First-principles data

Crystal; Space group; Method; Result
orthorhombic Mg₅NbRh₆; Cmmm, No. 65; DFT (r2SCAN); "occupation n_4d per Nb atom 4.0; mean energy of the filled niobium 4d states measured from the Fermi level -3.30 eV; occupation n_4d per Rh atom 8.7; mean energy of the filled rhodium 4d states measured from the Fermi level -2.26 eV"
tetragonal SrPdSn₂Ge; I4mm, No. 107; DFT (r2SCAN); "occupation n_4s per Ge atom 1.6; mean energy of the filled germanium 4s states measured from the Fermi level -8.48 eV; occupation n_4p per Ge atom 3.0; mean energy of the filled germanium 4p states measured from the Fermi level -2.98 eV"